Relaxed structures from a DFT study of Mg on Si's site at the C core of the basal 30° Shockley partial in SiC (P63mc)

They can include metastable forms and reference structures, such as a clean host or a free molecule. Learned potentials proposed many of the starting structures, and made any amorphous part.

The defect in the dipole's cell (C448MgSi447), relaxed in r2SCAN:
896
Lattice="19.1785 -20.1684 -0.681 18.2296 20.1684 0.7312 0 0 12.3107" pbc="T T T"
Si 20.82 -2.2 0.128
C 15.363 -0.341 0.063
Mg 11.844 0.297 0.057
C 17.266 -17.957 0.194
Si 20.826 -17.328 0.199
C 20.901 -5.354 0.239
Si 19.11 -4.731 0.226
C 19.057 -2.837 0.153
C 24.434 -2.799 0.181
Si 15.489 -2.227 0.186
Si 26.21 -2.136 0.194
C 15.55 -15.436 0.286
C 20.881 -15.439 0.251
Si 19.108 -14.808 0.261
C 19.139 -12.914 0.291
C 24.496 -12.919 0.315
Si 15.585 -12.292 0.326
Si 20.923 -12.287 0.292
C 15.595 -10.41 0.326
C 20.932 -10.397 0.302
Si 17.371 -9.776 0.302
Si 22.714 -9.76 0.323
C 17.367 -7.884 0.284
C 22.708 -7.859 0.316
Si 15.588 -7.268 0.299
Si 20.921 -7.244 0.282
C 15.57 -5.384 0.271
Si 13.79 -4.763 0.313
Si 24.475 -4.694 0.276
C 13.747 -2.872 0.275
C 13.805 -12.907 0.366
Si 26.284 -12.297 0.359
C 10.257 -10.394 0.431
C 26.286 -10.395 0.384
Si 12.038 -9.781 0.379
Si 28.07 -9.762 0.449
C 12.036 -7.901 0.36
Si 10.256 -7.296 0.426
Si 26.286 -7.208 0.39
C 10.254 -5.424 0.436
C 26.282 -5.297 0.357
Si 10.284 -2.408 0.402
C 28.067 -7.851 0.475
Si 8.479 -4.796 0.512
Si 29.896 -4.697 0.542
C 31.674 -5.348 0.597
C 8.482 -2.915 0.562
C 29.941 -2.8 0.603
Si 8.577 0.275 0.638
C 3.217 -2.843 0.675
Si 4.992 -2.217 0.665
Si 31.754 -2.191 0.69
C 5.048 -0.322 0.772
C 31.879 -0.297 0.838
Si 3.306 0.318 0.791
Si 35.417 0.321 0.841
Si 30.141 0.344 0.91
C 3.415 2.208 0.878
Si 7.034 2.804 0.941
C 8.831 2.13 0.986
C 30.2 2.242 1.025
Si 33.736 2.844 0.962
C 7.079 4.698 0.996
Si 5.294 5.347 0.967
Si 28.478 2.971 1.141
Si 10.692 5.311 1.114
Si 32.015 5.372 1.07
C 10.686 7.225 1.121
C 28.489 4.827 1.163
Si 26.708 5.42 1.24
C 26.707 7.297 1.233
Si 12.471 7.858 1.201
Si 28.487 7.902 1.174
C 12.464 9.759 1.212
Si 24.926 10.399 1.232
C 24.93 12.281 1.23
Si 12.473 12.925 1.247
C 24.997 2.253 1.313
Si 12.486 2.8 1.31
C 12.496 4.709 1.257
C 17.861 4.724 1.349
C 23.181 4.753 1.319
Si 16.071 5.346 1.315
Si 21.402 5.372 1.337
C 16.05 7.245 1.276
C 21.383 7.265 1.307
Si 17.825 7.875 1.299
Si 23.152 7.897 1.284
C 17.818 9.765 1.291
C 23.149 9.777 1.268
Si 14.249 10.392 1.259
Si 19.596 10.399 1.293
C 14.254 12.293 1.281
C 19.604 12.293 1.303
Si 17.828 12.916 1.31
Si 23.159 12.909 1.276
C 17.854 14.806 1.343
C 23.176 14.793 1.31
Si 16.082 15.439 1.341
Si 21.41 15.432 1.344
Si 25.073 0.353 1.433
C 14.311 2.175 1.401
C 19.702 2.215 1.419
Si 17.91 2.833 1.415
Si 23.222 2.865 1.367
C 16.132 17.335 1.403
Si 17.921 17.965 1.422
C 23.344 -0.297 1.52
Si 19.802 0.319 1.522
C 17.999 19.86 1.501
C 18.052 -0.326 1.557
Si 14.411 0.268 1.598
C 19.925 -17.958 1.724
Si 18.162 -17.328 1.741
C 16.398 -2.854 1.726
C 21.734 -2.823 1.689
Si 18.151 -2.213 1.678
Si 23.503 -2.181 1.685
C 18.212 -15.44 1.795
Si 16.443 -14.807 1.825
Si 21.786 -14.812 1.799
C 21.816 -12.914 1.829
Si 18.251 -12.292 1.835
C 18.261 -10.405 1.84
Si 20.04 -9.768 1.838
C 14.701 -7.891 1.847
C 20.034 -7.873 1.823
Si 18.252 -7.256 1.815
C 18.231 -5.369 1.777
C 23.584 -5.333 1.817
Si 16.447 -4.746 1.791
Si 21.785 -4.718 1.772
C 27.208 -2.719 1.814
Si 12.852 -2.262 1.843
C 12.71 -0.451 1.822
C 16.47 -12.916 1.856
Si 12.923 -12.279 1.916
Si 23.603 -12.289 1.851
C 12.929 -10.403 1.909
C 23.609 -10.393 1.868
Si 14.705 -9.779 1.868
Si 25.393 -9.755 1.913
C 25.389 -7.844 1.919
Si 12.921 -7.278 1.887
Si 23.599 -7.228 1.859
C 12.906 -5.397 1.874
Si 27.193 -4.652 1.902
Si 9.364 -9.779 1.98
C 9.363 -7.904 1.971
Si 7.591 -7.28 2.032
Si 28.966 -7.221 2.032
C 28.977 -5.315 2.05
Si 11.127 -4.789 1.968
C 11.086 -2.881 1.998
C 7.599 -5.404 2.06
Si 5.839 -4.749 2.116
Si 7.662 -2.26 2.142
Si 29.052 -2.158 2.143
Si 32.582 -4.721 2.16
C 5.874 -2.854 2.177
C 32.633 -2.824 2.229
Si 2.345 -2.207 2.225
C 7.796 -0.364 2.23
Si 34.431 -2.201 2.269
C 2.41 -0.312 2.307
Si 0.659 0.32 2.324
Si 6.003 0.294 2.3
Si 27.635 0.55 2.346
C 34.519 -0.306 2.369
Si 32.76 0.329 2.404
C 6.114 2.182 2.45
Si 4.334 2.826 2.434
C 29.273 -0.293 2.455
C 32.843 2.219 2.497
C 4.387 4.718 2.489
Si 9.781 2.726 2.615
Si 31.09 2.86 2.566
C 9.787 4.648 2.619
C 31.123 4.749 2.615
Si 7.997 5.315 2.557
C 8.005 7.228 2.582
Si 9.79 7.857 2.649
C 27.618 2.369 2.704
Si 29.368 5.417 2.695
C 29.375 7.294 2.705
C 9.786 9.762 2.677
Si 11.569 10.396 2.742
Si 25.85 2.918 2.822
C 25.826 4.791 2.797
Si 13.393 5.338 2.787
Si 24.052 5.397 2.842
C 13.376 7.241 2.756
C 18.72 7.255 2.844
C 24.042 7.282 2.82
Si 15.154 7.869 2.804
Si 20.492 7.884 2.843
Si 25.816 7.902 2.778
C 15.145 9.762 2.803
C 20.486 9.771 2.83
C 25.815 9.776 2.762
Si 16.926 10.395 2.827
Si 22.262 10.403 2.812
C 11.57 12.304 2.771
C 16.933 12.293 2.844
C 22.269 12.292 2.817
Si 15.153 12.916 2.831
Si 20.496 12.915 2.844
C 11.6 2.123 2.874
C 22.355 2.23 2.925
Si 15.225 2.814 2.924
Si 20.574 2.847 2.944
C 15.186 4.71 2.854
C 20.525 4.736 2.887
Si 18.742 5.359 2.88
C 15.179 14.809 2.864
C 20.518 14.803 2.877
Si 18.75 15.436 2.892
C 26.055 -0.246 2.987
Si 22.446 0.335 3.039
C 17.032 2.203 2.962
C 18.794 17.331 2.951
C 15.419 -0.344 3.12
C 20.701 -0.312 3.081
Si 17.152 0.306 3.076
C 19.056 -2.837 3.231
Si 20.818 -2.2 3.206
C 17.266 -17.957 3.271
Si 20.83 -17.331 3.275
C 20.884 -15.441 3.328
Si 19.11 -14.809 3.338
C 15.576 -5.392 3.346
C 20.9 -5.355 3.318
Si 19.11 -4.731 3.304
C 24.451 -2.786 3.257
Si 15.5 -2.232 3.256
Si 26.237 -2.116 3.278
Si 11.814 0.225 3.287
C 15.55 -15.436 3.364
C 13.806 -12.907 3.443
C 19.139 -12.915 3.369
C 24.497 -12.92 3.391
Si 15.585 -12.292 3.402
Si 20.923 -12.289 3.369
C 15.595 -10.409 3.401
C 20.932 -10.398 3.38
Si 17.372 -9.777 3.379
Si 22.714 -9.761 3.4
C 12.036 -7.901 3.438
C 17.368 -7.887 3.36
C 22.708 -7.861 3.394
Si 15.59 -7.272 3.376
Si 20.921 -7.245 3.36
C 26.285 -5.297 3.433
Si 13.797 -4.781 3.396
Si 24.482 -4.688 3.352
C 13.766 -2.91 3.355
C 10.256 -10.393 3.51
C 26.287 -10.399 3.46
Si 12.038 -9.781 3.455
Si 28.07 -9.764 3.526
Si 10.255 -7.297 3.497
Si 26.286 -7.208 3.467
C 10.25 -5.43 3.511
C 28.067 -7.852 3.552
Si 8.481 -4.795 3.599
Si 29.895 -4.698 3.625
Si 10.238 -2.328 3.622
C 31.673 -5.349 3.675
C 8.478 -2.919 3.666
C 3.221 -2.842 3.747
C 29.936 -2.802 3.693
Si 4.999 -2.219 3.735
Si 31.748 -2.187 3.775
C 5.074 -0.324 3.813
Si 3.321 0.315 3.847
C 31.859 -0.293 3.934
Si 8.597 0.264 3.861
Si 35.419 0.321 3.92
Si 30.101 0.352 4.005
C 3.422 2.205 3.953
Si 7.032 2.807 4.025
Si 33.736 2.845 4.04
Si 5.296 5.347 4.043
C 8.809 2.14 4.085
C 30.203 2.24 4.109
C 7.079 4.699 4.074
Si 32.016 5.372 4.148
Si 7.109 7.865 4.116
C 10.223 -0.513 4.166
Si 28.472 2.927 4.228
C 28.484 4.802 4.245
Si 10.698 5.3 4.187
C 10.689 7.216 4.195
C 12.501 4.689 4.315
Si 26.71 5.414 4.318
C 26.708 7.294 4.311
Si 12.472 7.857 4.277
Si 28.486 7.904 4.253
C 12.464 9.758 4.291
C 23.149 9.777 4.346
Si 14.249 10.391 4.336
Si 24.926 10.399 4.31
C 24.93 12.282 4.309
Si 12.473 12.925 4.325
C 24.997 2.262 4.387
Si 12.535 2.793 4.392
Si 23.223 2.866 4.442
C 17.863 4.724 4.427
C 23.18 4.754 4.396
Si 16.074 5.346 4.391
Si 21.402 5.373 4.414
C 16.051 7.245 4.354
C 21.383 7.265 4.384
Si 17.827 7.875 4.377
Si 23.152 7.897 4.361
C 17.818 9.765 4.368
Si 19.597 10.399 4.371
C 14.254 12.293 4.359
C 19.605 12.293 4.381
Si 17.828 12.915 4.388
Si 23.16 12.91 4.353
C 17.854 14.805 4.422
C 23.177 14.794 4.385
Si 16.082 15.439 4.419
Si 21.411 15.432 4.42
Si 25.113 0.371 4.494
C 14.356 2.186 4.477
C 19.704 2.215 4.498
Si 17.913 2.834 4.49
C 16.133 17.334 4.481
Si 17.922 17.964 4.501
C 18.056 -0.323 4.64
C 23.364 -0.288 4.58
Si 14.546 0.289 4.639
Si 19.805 0.319 4.604
C 17.999 19.859 4.582
C 19.93 -17.96 4.801
Si 18.164 -17.33 4.819
Si 21.788 -4.716 4.848
C 16.4 -2.853 4.805
C 21.738 -2.82 4.764
Si 18.154 -2.212 4.757
Si 23.508 -2.173 4.757
C 12.861 -0.378 4.753
C 18.213 -15.441 4.872
Si 16.444 -14.807 4.903
Si 21.786 -14.81 4.877
C 16.47 -12.915 4.934
C 21.816 -12.913 4.907
Si 18.251 -12.292 4.913
Si 23.604 -12.291 4.929
C 18.261 -10.405 4.918
C 23.61 -10.394 4.946
Si 14.709 -9.784 4.946
Si 20.04 -9.769 4.915
C 14.709 -7.902 4.925
C 20.034 -7.874 4.901
Si 18.251 -7.257 4.893
Si 23.6 -7.228 4.935
C 18.231 -5.369 4.856
C 23.586 -5.333 4.891
Si 16.447 -4.747 4.868
C 27.199 -2.729 4.895
Si 12.89 -2.272 4.884
Si 12.924 -12.279 4.993
C 12.929 -10.402 4.987
Si 25.394 -9.757 4.989
C 25.39 -7.845 4.995
Si 12.933 -7.298 4.966
C 12.932 -5.435 4.952
Si 11.163 -4.844 5.032
Si 27.19 -4.655 4.98
C 11.178 -3.014 5.046
Si 9.366 -9.774 5.059
C 9.366 -7.894 5.051
Si 7.59 -7.278 5.111
Si 28.965 -7.222 5.11
C 7.594 -5.404 5.141
C 28.974 -5.319 5.128
Si 5.832 -4.754 5.195
Si 32.584 -4.722 5.237
Si 7.608 -2.249 5.219
Si 29.023 -2.147 5.222
C 5.849 -2.867 5.258
C 32.637 -2.827 5.304
Si 2.355 -2.207 5.303
Si 34.433 -2.201 5.345
C 7.618 -0.355 5.319
C 2.436 -0.312 5.382
C 34.524 -0.306 5.443
Si 0.671 0.318 5.4
Si 5.93 0.307 5.383
C 29.161 -0.262 5.516
Si 32.771 0.33 5.472
C 6.098 2.192 5.529
Si 4.329 2.835 5.513
C 32.846 2.22 5.574
Si 31.094 2.862 5.641
C 4.385 4.723 5.567
Si 8 5.315 5.633
Si 9.798 2.746 5.677
C 9.795 4.657 5.696
C 31.124 4.75 5.692
C 8.007 7.226 5.661
Si 9.792 7.853 5.726
C 27.589 2.373 5.777
Si 29.37 5.419 5.764
C 13.373 7.231 5.831
C 29.376 7.295 5.78
C 9.786 9.759 5.754
C 25.816 9.779 5.84
Si 11.569 10.397 5.819
C 11.569 12.304 5.848
C 10.253 -0.513 5.911
C 11.639 2.158 5.93
Si 25.835 2.929 5.897
C 15.189 4.713 5.935
C 25.82 4.798 5.876
Si 13.392 5.327 5.863
Si 24.049 5.4 5.92
C 18.721 7.255 5.922
C 24.04 7.285 5.898
Si 15.153 7.865 5.881
Si 20.493 7.884 5.921
Si 25.816 7.903 5.855
C 15.143 9.759 5.881
C 20.487 9.771 5.908
Si 16.925 10.394 5.905
Si 22.263 10.404 5.89
C 16.933 12.291 5.921
C 22.27 12.294 5.896
Si 15.154 12.916 5.908
Si 20.497 12.916 5.922
C 15.18 14.808 5.941
C 25.948 -0.283 6.043
C 17.039 2.204 6.044
C 22.36 2.231 6.002
Si 15.24 2.824 6.007
Si 20.577 2.847 6.022
C 20.527 4.736 5.965
Si 18.744 5.36 5.959
C 20.521 14.804 5.955
Si 18.752 15.437 5.97
C 18.8 17.332 6.029
Si 22.461 0.336 6.108
Si 27.589 0.555 6.14
C 15.426 -0.341 6.21
C 20.715 -0.311 6.157
Si 11.884 0.273 6.157
Si 17.167 0.309 6.167
C 17.266 -17.957 6.349
C 19.062 -2.837 6.307
C 24.434 -2.799 6.337
Si 15.51 -2.232 6.338
Si 20.824 -2.199 6.282
Si 26.209 -2.136 6.349
Si 20.831 -17.331 6.353
C 15.55 -15.436 6.442
C 20.884 -15.442 6.405
Si 19.11 -14.81 6.416
C 19.14 -12.915 6.446
Si 20.924 -12.289 6.447
C 17.367 -7.884 6.439
Si 20.922 -7.244 6.437
C 15.572 -5.385 6.426
C 20.903 -5.354 6.394
Si 19.113 -4.731 6.381
Si 24.475 -4.694 6.431
C 13.76 -2.877 6.429
C 13.805 -12.907 6.521
C 24.5 -12.923 6.469
Si 15.584 -12.292 6.481
C 15.594 -10.409 6.481
C 20.933 -10.398 6.457
C 26.287 -10.4 6.537
Si 12.037 -9.781 6.534
Si 17.371 -9.776 6.457
Si 22.714 -9.761 6.477
C 12.034 -7.901 6.516
C 22.709 -7.86 6.471
Si 15.588 -7.269 6.454
Si 26.286 -7.208 6.545
C 26.282 -5.297 6.512
Si 13.793 -4.769 6.468
Si 10.262 -2.311 6.511
C 10.257 -10.395 6.587
Si 28.07 -9.763 6.603
C 28.067 -7.852 6.63
Si 10.257 -7.288 6.582
C 10.255 -5.412 6.593
Si 8.486 -4.781 6.666
Si 29.896 -4.697 6.698
C 8.498 -2.9 6.713
C 31.674 -5.348 6.752
C 3.225 -2.842 6.832
C 29.94 -2.8 6.758
Si 5.004 -2.219 6.821
Si 31.753 -2.191 6.846
Si 8.678 0.255 6.763
C 5.079 -0.324 6.92
Si 3.325 0.314 6.943
C 31.878 -0.297 6.993
Si 35.417 0.321 6.996
C 3.422 2.204 7.033
Si 30.141 0.344 7.066
C 8.847 2.122 7.141
Si 7.046 2.794 7.094
Si 33.736 2.844 7.118
Si 5.3 5.342 7.12
C 30.2 2.242 7.181
C 7.087 4.689 7.151
Si 32.015 5.372 7.226
Si 7.11 7.865 7.194
Si 28.478 2.971 7.297
C 28.488 4.827 7.319
Si 10.696 5.302 7.27
C 10.689 7.216 7.275
Si 28.487 7.901 7.33
C 12.497 4.688 7.4
Si 26.708 5.42 7.395
C 16.052 7.246 7.432
C 26.707 7.297 7.388
Si 12.472 7.859 7.353
Si 23.153 7.897 7.439
C 12.464 9.759 7.366
C 17.818 9.766 7.446
C 23.15 9.778 7.424
Si 14.249 10.392 7.414
Si 19.597 10.399 7.448
Si 24.927 10.4 7.388
C 14.254 12.293 7.436
C 24.931 12.283 7.388
Si 12.473 12.925 7.402
Si 23.16 12.911 7.433
C 24.997 2.253 7.468
Si 12.533 2.795 7.467
Si 23.222 2.865 7.523
C 17.864 4.726 7.505
C 23.18 4.754 7.475
Si 16.076 5.349 7.472
Si 21.402 5.373 7.493
C 21.383 7.265 7.462
Si 17.827 7.876 7.455
C 19.604 12.293 7.459
Si 17.828 12.916 7.465
C 17.854 14.806 7.498
C 23.178 14.795 7.468
Si 16.082 15.439 7.496
Si 21.413 15.433 7.501
Si 25.074 0.353 7.589
C 14.349 2.188 7.555
C 19.707 2.216 7.576
Si 17.917 2.837 7.572
C 16.132 17.334 7.558
Si 17.921 17.964 7.577
C 12.721 -0.359 7.749
C 18.073 -0.323 7.716
C 23.344 -0.296 7.677
Si 14.518 0.298 7.708
Si 19.816 0.32 7.681
C 17.998 19.859 7.655
C 21.734 -2.822 7.846
Si 18.162 -2.212 7.833
Si 23.504 -2.18 7.841
C 19.926 -17.958 7.878
Si 18.162 -17.329 7.896
C 18.212 -15.44 7.95
C 18.234 -5.37 7.932
Si 16.452 -4.747 7.945
Si 21.786 -4.717 7.927
C 16.41 -2.854 7.879
Si 16.444 -14.807 7.98
Si 21.788 -14.812 7.953
C 16.47 -12.916 8.011
C 21.816 -12.914 7.984
Si 18.251 -12.292 7.99
Si 23.603 -12.289 8.005
C 18.262 -10.405 7.995
C 23.609 -10.393 8.022
Si 14.704 -9.778 8.023
Si 20.04 -9.768 7.992
C 14.698 -7.888 8.003
C 20.035 -7.873 7.978
Si 12.916 -7.276 8.04
Si 18.253 -7.257 7.97
Si 23.599 -7.228 8.014
C 12.901 -5.391 8.024
C 23.585 -5.333 7.972
C 27.208 -2.719 7.969
Si 12.867 -2.251 7.96
Si 12.923 -12.279 8.071
C 12.929 -10.403 8.064
Si 9.365 -9.777 8.135
Si 25.393 -9.755 8.066
C 9.364 -7.9 8.125
C 25.389 -7.844 8.073
Si 11.127 -4.761 8.113
Si 27.192 -4.652 8.057
C 11.09 -2.812 8.131
Si 7.593 -7.274 8.187
Si 28.966 -7.221 8.187
C 7.605 -5.393 8.217
C 28.977 -5.315 8.205
Si 5.844 -4.745 8.273
Si 32.582 -4.721 8.315
C 5.888 -2.848 8.337
Si 7.681 -2.247 8.294
Si 29.052 -2.158 8.298
C 32.632 -2.824 8.384
Si 2.347 -2.207 8.379
Si 34.431 -2.201 8.424
C 7.853 -0.355 8.386
C 2.412 -0.312 8.454
C 34.518 -0.306 8.523
Si 0.66 0.32 8.475
Si 6.026 0.295 8.451
Si 27.635 0.55 8.501
C 29.273 -0.293 8.61
Si 32.76 0.329 8.559
C 6.122 2.181 8.604
Si 4.337 2.824 8.588
C 4.389 4.717 8.643
C 32.842 2.219 8.652
Si 31.09 2.86 8.722
Si 7.997 5.315 8.713
C 8.006 7.227 8.739
Si 9.77 2.731 8.761
C 9.792 4.647 8.775
C 31.123 4.749 8.77
Si 9.791 7.858 8.804
C 9.786 9.762 8.831
C 27.618 2.369 8.86
Si 13.395 5.344 8.94
Si 29.368 5.417 8.85
C 13.376 7.243 8.903
C 29.376 7.293 8.861
Si 25.816 7.903 8.934
C 25.815 9.777 8.918
Si 11.569 10.397 8.897
C 11.57 12.304 8.926
C 11.614 2.125 9.023
Si 25.85 2.918 8.978
C 15.187 4.715 9.01
C 20.525 4.736 9.044
C 25.826 4.791 8.952
Si 18.742 5.36 9.039
Si 24.052 5.397 8.998
C 18.72 7.255 9.001
C 24.042 7.282 8.976
Si 15.154 7.87 8.959
Si 20.492 7.884 8.999
C 15.145 9.762 8.959
C 20.486 9.771 8.985
Si 16.926 10.396 8.983
Si 22.262 10.403 8.968
C 16.933 12.293 8.999
C 22.269 12.292 8.973
Si 15.153 12.916 8.986
Si 20.496 12.916 8.999
C 15.179 14.809 9.019
C 20.518 14.803 9.032
Si 18.75 15.437 9.047
C 26.055 -0.246 9.143
C 17.035 2.205 9.12
C 22.355 2.231 9.081
Si 15.232 2.825 9.095
Si 20.575 2.847 9.102
C 18.795 17.331 9.106
C 20.702 -0.311 9.243
Si 17.165 0.308 9.229
Si 22.447 0.336 9.197
C 15.429 -0.338 9.258
Si 12.081 0.331 9.297
C 17.266 -17.957 9.426
Si 20.828 -17.329 9.429
C 19.057 -2.836 9.389
C 24.451 -2.786 9.413
Si 15.509 -2.232 9.403
Si 20.819 -2.199 9.364
Si 26.237 -2.116 9.433
C 15.55 -15.436 9.519
C 20.883 -15.44 9.483
Si 19.109 -14.809 9.493
C 19.139 -12.914 9.524
C 24.495 -12.916 9.546
Si 20.923 -12.288 9.524
C 20.932 -10.398 9.534
Si 17.372 -9.777 9.534
C 17.369 -7.886 9.514
C 22.708 -7.861 9.549
Si 15.591 -7.272 9.531
Si 20.921 -7.244 9.516
C 15.578 -5.391 9.499
C 20.901 -5.354 9.474
Si 13.802 -4.78 9.536
Si 19.11 -4.731 9.46
Si 24.481 -4.688 9.508
C 13.772 -2.905 9.475
C 13.806 -12.907 9.598
Si 15.585 -12.292 9.557
Si 26.284 -12.297 9.59
C 15.595 -10.409 9.555
C 26.286 -10.395 9.613
Si 12.038 -9.78 9.61
Si 22.714 -9.761 9.555
C 12.036 -7.899 9.592
Si 10.257 -7.292 9.648
Si 26.286 -7.208 9.622
C 26.284 -5.297 9.588
C 10.257 -10.392 9.664
Si 28.07 -9.762 9.68
C 28.068 -7.85 9.707
C 10.256 -5.417 9.66
C 31.673 -5.348 9.83
Si 8.487 -4.786 9.757
Si 29.895 -4.698 9.78
C 8.492 -2.896 9.829
C 29.936 -2.802 9.848
Si 10.277 -2.347 9.802
C 3.22 -2.842 9.901
Si 4.998 -2.216 9.888
Si 31.748 -2.187 9.93
C 5.064 -0.32 9.954
Si 3.314 0.317 9.993
C 31.859 -0.293 10.089
Si 8.55 0.317 10.052
Si 35.419 0.321 10.073
C 3.419 2.207 10.106
Si 30.101 0.352 10.161
C 8.809 2.17 10.242
Si 7.022 2.822 10.182
Si 33.736 2.845 10.195
C 7.072 4.71 10.23
Si 5.291 5.353 10.198
C 30.203 2.24 10.265
Si 10.691 5.315 10.35
Si 32.016 5.372 10.303
C 10.686 7.227 10.35
Si 28.473 2.927 10.383
C 28.484 4.802 10.4
Si 12.472 7.859 10.431
Si 28.486 7.904 10.408
C 12.464 9.759 10.445
C 24.997 2.262 10.543
C 12.5 4.72 10.454
Si 26.71 5.414 10.473
C 16.049 7.245 10.51
C 21.383 7.266 10.54
C 26.708 7.294 10.466
Si 17.825 7.875 10.533
Si 23.152 7.897 10.516
C 17.818 9.766 10.524
C 23.15 9.778 10.501
Si 14.249 10.392 10.492
Si 19.596 10.399 10.526
Si 24.926 10.4 10.464
C 14.254 12.293 10.514
C 19.604 12.293 10.536
C 24.93 12.283 10.462
Si 12.473 12.925 10.48
Si 17.828 12.916 10.543
Si 23.16 12.911 10.507
C 23.177 14.796 10.538
C 10.036 -0.627 10.645
C 14.333 2.188 10.631
Si 12.507 2.835 10.595
Si 23.222 2.866 10.598
C 17.86 4.724 10.584
C 23.18 4.755 10.552
Si 16.07 5.346 10.553
Si 21.402 5.373 10.571
C 17.854 14.806 10.576
Si 16.082 15.439 10.574
Si 21.411 15.433 10.575
C 16.133 17.334 10.635
C 12.852 -0.443 10.708
C 23.364 -0.288 10.738
Si 25.113 0.371 10.65
C 19.7 2.215 10.655
Si 17.909 2.833 10.652
Si 17.921 17.964 10.655
C 17.999 19.86 10.734
C 18.041 -0.323 10.802
Si 14.513 0.284 10.776
Si 19.796 0.319 10.764
C 21.738 -2.82 10.921
Si 18.148 -2.212 10.914
Si 23.508 -2.173 10.913
C 19.928 -17.958 10.956
Si 18.162 -17.329 10.974
C 18.212 -15.44 11.028
Si 21.781 -14.805 11.032
Si 18.25 -7.256 11.048
C 18.229 -5.368 11.011
C 23.586 -5.333 11.046
Si 16.444 -4.744 11.024
Si 21.787 -4.716 11.004
C 16.391 -2.849 10.961
Si 12.898 -2.272 11.013
Si 16.443 -14.807 11.058
C 16.469 -12.915 11.089
C 21.813 -12.909 11.062
Si 12.924 -12.278 11.148
Si 18.25 -12.291 11.068
Si 23.602 -12.288 11.084
C 12.93 -10.402 11.141
C 18.261 -10.404 11.073
C 23.609 -10.392 11.101
Si 14.711 -9.785 11.101
Si 20.039 -9.768 11.071
Si 25.393 -9.754 11.145
C 14.712 -7.904 11.08
C 20.033 -7.873 11.056
Si 12.938 -7.3 11.119
Si 23.6 -7.228 11.09
C 12.942 -5.437 11.101
Si 27.19 -4.655 11.135
C 27.199 -2.729 11.05
Si 9.366 -9.774 11.212
C 9.366 -7.893 11.202
C 25.39 -7.843 11.151
Si 11.174 -4.863 11.188
C 11.199 -3.039 11.211
Si 7.59 -7.279 11.263
Si 28.966 -7.222 11.265
C 7.593 -5.403 11.291
C 28.974 -5.319 11.284
Si 5.829 -4.753 11.35
Si 32.584 -4.722 11.392
C 5.843 -2.865 11.413
Si 7.596 -2.235 11.381
Si 29.023 -2.147 11.377
C 32.637 -2.827 11.459
Si 2.352 -2.207 11.457
Si 34.433 -2.201 11.5
C 2.431 -0.31 11.533
C 7.535 -0.324 11.48
Si 5.868 0.327 11.541
C 34.525 -0.306 11.598
Si 0.668 0.319 11.553
Si 32.772 0.331 11.628
C 29.162 -0.262 11.671
C 6.081 2.208 11.683
C 32.846 2.22 11.729
Si 4.317 2.847 11.669
C 4.378 4.732 11.722
Si 9.797 2.798 11.847
Si 31.094 2.862 11.796
C 31.125 4.75 11.847
Si 7.987 5.339 11.791
C 7.996 7.244 11.816
C 27.59 2.373 11.933
C 9.761 4.702 11.853
Si 29.37 5.419 11.919
C 29.376 7.295 11.935
Si 9.787 7.859 11.883
C 9.785 9.764 11.909
C 9.984 -0.694 12.049
C 25.82 4.798 12.031
Si 13.385 5.333 12.026
C 13.371 7.237 11.987
Si 15.151 7.867 12.037
Si 25.816 7.904 12.01
C 15.144 9.761 12.036
C 25.816 9.779 11.995
Si 11.569 10.397 11.975
Si 22.262 10.403 12.045
C 11.57 12.304 12.004
C 22.27 12.294 12.05
C 11.57 2.337 12.071
Si 25.836 2.929 12.053
C 15.18 4.707 12.091
C 20.526 4.736 12.12
Si 18.743 5.359 12.115
Si 24.049 5.401 12.075
C 18.72 7.255 12.078
C 24.041 7.285 12.053
Si 20.492 7.884 12.076
C 20.486 9.771 12.063
Si 16.925 10.395 12.061
C 16.933 12.292 12.077
Si 15.154 12.916 12.064
Si 20.496 12.916 12.076
C 15.18 14.808 12.096
C 20.519 14.804 12.109
Si 18.751 15.437 12.125
C 25.948 -0.284 12.199
C 17.023 2.202 12.2
C 22.358 2.23 12.158
Si 15.216 2.81 12.174
Si 20.575 2.846 12.178
C 18.797 17.332 12.184
C 20.708 -0.312 12.313
Si 17.124 0.307 12.324
Si 22.457 0.336 12.264
Si 27.59 0.555 12.295
